Computed values

formula; symmetry; case; method; remark; result
vanadium aluminium carbide; P63/mmc; vacancy-mediated migration of chromium, on Al's site, paired with a vacancy of Al; RPBE on r2SCAN geometries; "not checked against measurements; activation energies built on it missed their lab check"; "activation energy for migration within the (001) plane 0.95 eV; energy of the highest solute–vacancy exchange transition state above the lowest-energy solute–vacancy pair 0.95 eV"
a single Pt adatom on Ir(100); -; -; RPBE; the same calculation in r2SCAN+rVV10 missed its lab check on barriers; "ΔE_hop, easy direction 0.895 eV; activation energy for adatom exchange with a surface atom 1.006 eV"
gas-phase ion-pair formation e⁻ + Hf(OMe)4(thf) → Hf(OMe)4⁻ + THF⁺ + e⁻; -; thf: tetrahydrofuran; r2SCAN-D4//ωB97X-D3(BJ); not checked against measurements; thermodynamic energy threshold E_thr at 0 K 10.07 eV
hydrogenated amorphous Si network (H12Si108) in which 10% of the atoms are H; -; one Kr atom, at one cell's lowest site, centred 2.57 Å from the nearest atom of the undisturbed glass, closest contact Kr to H 2.68 Å; r2SCAN+rVV10; "not checked against measurements; a learned potential made the glass"; "incorporation energy relative to the isolated gas species (negative if bound) -0.24 eV; zero-point energy correction to the solution energy 0.01 eV"
ZnSe (space group F-43m) doped with Li to 1.4×10²¹ cm⁻³ (6.25% substitution of Zn); -; periodic array of neutral dopants, at the undoped r2SCAN lattice, no spin-orbit coupling; TASK on r2SCAN geometries; the same calculation in HSE06 missed its lab check; calculated ΔEg on doping (host-like band edges) 0.150 eV
Cr(NH3)(H2O)5²⁺ (aq); -; octahedral, quintet; ωB97M-V/SMD//B3LYP-D4 with no outer waters; -; "Cr–N(ammine) Wiberg bond order 0.32; smallest Cr–O(water) Wiberg bond index (WBI) 0.11; WBI_max(Cr–OH₂) 0.24"
transition state of the gas-phase protolysis TaH2Cp2Cl + HCl → TaHCp2Cl2 + H2; -; singlet path; ωB97X-D3(BJ); -; "d(H–H) of the forming bond 0.83 angstrom; Mayer bond-order index for the developing H-H bond 0.60"
fluorinated wurtzite ZnO(10-10), with 11.9 F per nm²; -; "F atom (in F6W; bonded to W; one of 2 alike) of reacted WF6 (split into F5W (on O and Zn) and F (on Zn)), coverage 0.75 per nm²"; r2SCAN+rVV10; "the surface is metastable, as it has a lower form; other products may be lower"; "length of the F–W bond 1.84 angstrom; height h above the top non-H atom of the adsorbate-free slab 1.8 angstrom"
Be-substituted InAlP2 (P-4m2, 6.25% of In atoms replaced, dopant density 6.8×10²⁰ cm⁻³); -; ordered alloy, periodic array of neutral dopants, at the undoped r2SCAN lattice, no spin-orbit coupling; TASK on r2SCAN geometries; "the same calculation in HSE06 missed its lab check; the band edge that is followed isn't the host's outermost in this method"; calculated ΔEg on doping (host-like band edges) 0.013 eV
gaseous PH(NEt2)2; -; name: bis(diethylamino)phosphine; binary-encounter-Bethe (BEB) theory on G0W0 levels//ωB97X-D3(BJ); not checked against measurements; electron energy at the peak of the ionisation cross section 72 eV
reaction AlH2(MeCp)* → AlH2* + (MeCp)* on Al-terminated D023-ZrAl3(110); -; -; r2SCAN+rVV10//rev-vdW-DF2; this method puts whole depositions too far uphill; reaction energy E_rxn, non-interacting separate adsorbates 0.50 eV
gallium zinc oxide (amorphous, 2 Ga per 1 Zn); -; "O atom (bonded to 3 Ga and 1 Zn; 3.27 Å from the defect) at an O vacancy with one H 2.0 Å away (charge -1; as H on metal; the missing O was bonded to 2 Ga and 2 Zn; the metals nearest to the vacant site are Ga at 1.5 Å, Zn at 1.6 Å, Ga at 2.0 Å, Zn at 2.7 Å and Zn at 2.8 Å)"; r2SCAN; "such values missed their lab check; a learned potential made the glass; metals trap two of the electrons"; "¹⁷O quadrupolar coupling constant C_Q -1.55 MHz; η (EFG) 0.79"
adsorbate-free W (110) facet; -; "Ru atom (in C8H10O2Ru; bonded to 6 C, and to 2 W of the surface) of the adsorbed product of the step Ru(dmbd)(CO)3 → Ru(dmbd)(CO)2* + CO* (dmbd = 2,3-dimethylbutadiene), coverage 0.88 per nm²"; r2SCAN on r2SCAN+rVV10 geometries; the product may have lower forms; "ground-state q_Bader(Ru) 0.32 e; Bader atomic charge q(Ru) in the core-hole final state, hole charge counted -0.03 e; adsorbate's uptake of Bader electrons in response to core ionisation (overstates the charge transfer) 1.01"
the reaction CH3CH(CH3)OH* → CH3CH(CH2)OH* + H* on Ru(0001) precovered with 2.9 PF3 per nm²; -; 1.02 nm² cell; r2SCAN+rVV10//rev-vdW-DF2; the same calculation in rev-vdW-DF2 missed its lab check on clean surfaces' barriers; "barrier height from the adsorbed reactant to the transition state 0.51 eV; ETS(covered) − ETS(clean), both relative to the gas phase -0.20 eV"
a-InGaZnO (In:Ga:Zn = 2:1:2); -; "O atom (bonded to 1 In, 1 Ga and 2 Zn; 3.32 Å from the defect) at an O vacancy holding one H (charge -1; as H on metal; the missing O was bonded to 2 In and 2 Zn; nearest metals In at 2.0 Å, Zn at 2.0 Å, In at 2.1 Å, Zn at 2.3 Å and Ga at 3.4 Å)"; r2SCAN; "such values missed their lab check; a learned potential made the glass; it may ionize in a larger cell; metals trap two of the electrons, and in HSE06 such forms are almost never as stable as charge +1"; "¹⁷O quadrupolar coupling constant C_Q 2.41 MHz; η (EFG) 0.21"
three-step thermal ALD of CoSi2 on Co,Si-terminated CoSi2 (110) with Co(N,N'-dimethylacetamidinate)2 first, SiCl4 second and H2 third; -; doses: 10 Pa for 2 s then 100 Pa for 10 s then 100 Pa for 10 s, with 5 s purges, Me-amd: N,N'-dimethylacetamidinate; a mean-field microkinetic model on r2SCAN+rVV10//rev-vdW-DF2 (worse than guessing on published processes); "this model missed its lab check; the model has no sink for the precursor's carbon, so any that stays limits growth; the precursor may be bound too weakly, as this method favours another spin; self-limited growth, off the film's composition"; "net areal density of Co atoms added per cycle at 400 °C 2.2 atoms/nm²; net areal density of Si atoms added per cycle at 400 °C 0.041 atoms/nm²"
a-InGaZnO (In:Ga:Zn = 1:3:6); -; "O atom (bonded to 4 Zn; 2.88 Å from the defect) at an O vacancy (charge +2; the missing O was bonded to 1 Ga and 3 Zn; nearest metals Zn at 2.0 Å, Zn at 2.5 Å, Zn at 2.8 Å, Zn at 2.8 Å and Ga at 3.0 Å)"; LAK on r2SCAN geometries; "such values missed their lab check; a learned potential made the glass; includes a lasting rearrangement of the glass"; ¹⁷O quadrupolar coupling constant C_Q -3.18 MHz
short-circuited Rh(111)/Hf0.5Zr0.5O2(111)/Rh(111) capacitor with the film in the ferroelectric Pca2_1 phase; -; 6 cation planes thick, ordered alloy, fcc Rh strained to fit the film, abrupt single-domain model, polarization counted from cubic fluorite, with 1/2 O removed and 1/2 F added for each outermost cation at its top interface, polarized toward the top interface; r2SCAN+rVV10; not checked against measurements; "zero-field Pz of the mid-film structure (cubic fluorite reference) 31.9 μC/cm2; electric displacement field at the center of the film 31.8 μC/cm2; mid-film strain along the film normal, referenced to bulk with identical in-plane lattice constants 0.0 %; mean bulk cation–anion polar displacement along the out-of-plane direction 0.17 angstrom"
Zn2SnO4 (P4122) with 12.5% of the Zn sites occupied by Ga (3.1×10²¹ cm⁻³); -; periodic array of neutral dopants, site beside 6 O, at the undoped r2SCAN lattice, site symmetry 2, no spin-orbit coupling; r2SCAN; "the same calculation in HSE06 missed its lab check; another form is close in energy, and other methods may prefer it"; "m*e,opt 0.594 m₀; intraband plasma frequency 2.68 eV"
hexagonal gallium mononitride; -; substitutional phosphorus impurity at the nitrogen site neighboring a substitutional cadmium impurity at the gallium site, charge 0, spin 1/2, about Cs symmetry, nucleus: Ga with 3 N at 1.92 to 1.93 Å and 1 P at 2.23 Å, 2.23 Å from the atom with the most spin; DD-PBE0 on HSE06 geometries; the isotropic part lacks core polarization; "⁶⁹Ga isotropic hyperfine coupling -47.3 MHz; ⁶⁹Ga anisotropic hyperfine parameter b (A∥ = a + 2b) 1.86 MHz"
diffusion of the Ti self-interstitial along the coincidence interface of C54 TiSi2(001) with Ru(0001); -; matched at 1:3 surface cells, rotated by 29.9°, Ru strained by 2% and 1.4%, with a the shortest axis and c the longest; RPBE; "the same calculation in r2SCAN missed its lab check; an idealized interface; metastable, as the host can rebuild around the defect; the defect's lowest form includes an antisite, and might come apart; a path might leave an antisite behind"; migration barrier in the easiest direction minus the bulk's, plus the segregation energy 0.48 eV
molybdenum; Im-3m; cleavage on the (210) plane, with a stepped cut in a cell of 3.15 × 14.09 Å; r2SCAN+rVV10 on r2SCAN geometries; "not checked against measurements; r2SCAN probably overstates the clean faces' magnetism"; relaxed W_sep (two-surface total, lowest-energy r2SCAN geometry found) 7.36 J/m^2
extra Rh atom in organosilicate glass (SiCOH) with one methyl group to three Si; -; charge 0, mean over cells; r2SCAN+rVV10 on r2SCAN geometries; "not checked against measurements; the glass is a bond-switching model"; ΔE‡ for 10 Å migration from the lowest-energy site 1.50 eV
gaseous TaCl4(dmp); -; name: tetrachloro(3-dimethylaminopropyl)tantalum; binary-encounter-Bethe (BEB) theory on G0W0 levels//ωB97X-D3(BJ); not checked against measurements; "total electron-impact ionization cross section at the peak 35.4 Å²; electron energy at the peak of the ionisation cross section 70 eV"
diamond-cubic Ge; Fd-3m; N on Ge's site next to Si on Ge's site, at the measured lattice, charge 0, spin 1/2, about Cs symmetry, nucleus: Ge with 4 Ge at 2.45 Å, 6.17 Å from the atom with the most spin, mean of 2 alike; HSE06; -; "net spin within the atom's Voronoi cell 0.020 electrons; spin-up minus spin-down s occupation in the atom's PAW sphere 0.003 electrons; p-orbital spin population in the atom's PAW sphere 0.009 electrons"
indium zinc oxide (amorphous, 1 In per 2 Zn); -; "Zn atom (bonded to 4 O; 3.55 Å from the defect) at an O vacancy (charge +2; the missing O was bonded to 1 In and 3 Zn; nearest metals Zn at 2.5 Å, In at 2.8 Å, Zn at 2.9 Å, Zn at 3.0 Å and Zn at 3.1 Å)"; r2SCAN; "not checked against measurements; a learned potential made the glass; without the cell's charged background, about 0.2 eV higher per unit of positive charge; with the core hole its sign may differ"; "ΔEB(Zn 1s, initial state) with respect to the pristine-film Zn average -0.44 eV; Zn 1s binding energy shift in the initial-state approximation, relative to the same atom without the defect 0.00 eV"
chlorinated α-Al2O3(0001), with 5.1 terminal Cl and 5.1 bridging OH per nm²; -; reaction O-H* + AlCl3 → O-AlCl2* + HCl (first ligand exchange), 1.37 nm² cell; HSE06-D3(BJ)//r2SCAN+rVV10; "r2SCAN+rVV10 missed its lab check on barriers; a higher saddle may lie on the way"; "energy barrier relative to the adsorbed reactants 1.64 eV; ETS relative to the separated reactants 0.79 eV; Ea,rev (from adsorbed products) 1.31 eV; overall activation energy (maximum energy increase from any state to any later state, including desorption) 1.64 eV"
amorphous In-Ga-Zn oxide (In:Ga:Zn = 1:4:1); -; "O atom (bonded to 3 Ga and 1 Zn; 2.94 Å from the defect) at an O vacancy holding one H (charge +1; as H on metal; the missing O was bonded to 2 Ga; nearest metals Ga at 1.8 Å, Ga at 2.4 Å, Zn at 2.7 Å, Ga at 2.9 Å and Zn at 3.0 Å)"; r2SCAN; "not checked against measurements; a learned potential made the glass; without the cell's charged background, about 0.2 eV higher per unit of positive charge; with the core hole its sign may differ"; "ΔEB(O 1s, initial state) with respect to the pristine-film O average 0.43 eV; O 1s binding energy shift in the initial-state approximation, relative to the same atom without the defect 0.10 eV"
In vacancy close to the interface between Al2O3 and the In-terminated InP(001) surface; -; 9.4 Å into the InP from interface 2, the lower cation-terminated (001) face of InP against Al2O3, at a site bonded to 4 P; HSE06; "one site in one model; a metastable level; this method missed its lab check"; "Franck–Condon (vertical) charge transition level, -2 → -3, above the InP valence band edge 1.46 eV; relaxation energy after the vertical transition from charge -2 to -3 0.45 eV; Franck–Condon (vertical) charge transition level, -3 → -2, above the InP valence band edge 0.75 eV; relaxation energy after the vertical transition from charge -3 to -2 0.26 eV; total mass-weighted displacement, -2/-3 4.7 amu^½ Å"
MFM capacitor at V = 0 (film: Pca21 Hf0.5Zr0.5O2 (111), both electrodes: Re (0001)); -; 6 cation planes thick, ordered alloy, hcp Re strained to fit the film, abrupt single-domain model, polarization counted from cubic fluorite, at the interface that the polarization points away from; r2SCAN+rVV10; not checked against measurements; "areal density of contacts between zirconium in the film and rhenium in the electrode 15.5 per nm²; shortest distance from a film zirconium atom to an electrode rhenium atom 3.13 angstrom; mean interfacial bond length between film Zr and electrode Re 3.45 angstrom"
a regular As-As bond near the interface of Al2O3 on As-terminated In0.5Ga0.5As(001); -; 1.2 Å into the In0.5Ga0.5As from interface 2, the lower As-terminated (001) face of In0.5Ga0.5As against Al2O3, total charge 0, reaction: among the atoms of As-As + HF, a step that breaks As-H, As-As and Al-F and forms As-As, As-H, Al-O, Al-F, O-Al and Al-F; r2SCAN; "one path at one site in one model; a more direct path may be much lower; only H's modes are counted, with one too many at the saddle; not checked against measurements"; "ZPE(TS) − ZPE(initial state), H isotope 0.066 eV; change in forward barrier height due to zero-point energy, deuterated 0.046 eV; zero-point contribution to the barrier of the back reaction with hydrogen 0.061 eV; zero-point vibrational energy correction to the reverse activation barrier, deuterium isotope 0.043 eV; zero-point energy correction to the reaction energy, with hydrogen 0.005 eV; change in reaction energy due to zero-point energy, deuterated 0.003 eV"
a-InGaZnO (In:Ga:Zn = 2:3:1); -; "O atom (neighbours Ga at 1.83 Å (which has 4 O), Zn at 1.95 Å (4 O), Zn at 1.98 Å (4 O); 2.85 Å from the defect) at an O vacancy with one H 3.9 Å away (charge -1; as H on metal; the missing O was bonded to 1 In, 2 Ga and 1 Zn; the metals nearest to the vacant site are Zn at 1.5 Å, Ga at 1.8 Å, Ga at 2.1 Å, Zn at 2.6 Å and In at 3.6 Å)"; r2SCAN ΔSCF; "not checked against measurements; a learned potential made the glass; metals trap two of the electrons, and in HSE06 such forms are almost never as stable as charge +1; without the cell's charged background, about 0.2 eV higher per unit of positive charge"; ΔEB(O 1s) with respect to the pristine-film O average -0.41 eV